DFT results

At the r²SCAN level, a (10-11) slab of LiRhAl2 (R-3m, rhombohedral) shows a work function Φ of 3.46 eV.

According to r2SCAN+rVV10, a (0001) slab of Zr3Ru4Bi (R-3m, rhombohedral) has a work function Φ of 4.30 eV.

According to r²SCAN, a (212) slab of Ti2TcFe (P4/mmm, tetragonal) has a work function Φ of 3.79 eV.

At the r²SCAN level, the (11-20) surface of Ti2Be3Ga (P63/mmc) shows a work function Φ of 4.71 eV.